crystal & symmetry & theory & λ \\
\hline
Sr2PtGa & R3m & linear response in PBEsol & 0.38 \\
ScNi & Pm-3m & linear response in PBEsol & 0.26 \\
Lu2Au3 & I4/mmm & linear response in PBEsol & 0.34 \\
NaScRhH6 & F-43m & linear response in r2SCAN & 0.46 \\
Li2AuIn & F-43m & linear response in PBEsol & 0.44 \\
Au2TlPb3 & P-4m2 & linear response in PBEsol & 0.84 \\
HfTiN2 & I41/amd & linear response in PBEsol & 0.82 \\
Li2PtGa & F-43m & linear response in PBEsol & 0.41 \\